Simulation summary

According to r²SCAN, Na<sub>4</sub>MgTe<sub>2</sub>Cl<sub>2</sub> (I4/mmm) has an atomic volume of 25.7 A^3/atom. At the GGA-PBEsol level, InGa2AlO6 (R3) shows an atomic volume of 10.1 A^3/atom. At the PET-OMat-S (machine-learned potential) level, Al5PAs4 (R3m) shows an atomic volume of 23.0 A^3/atom. At the PET-OMat-S (machine-learned potential) level, AgCrSeTe (R3m) shows an atomic volume of 28.0 A^3/atom.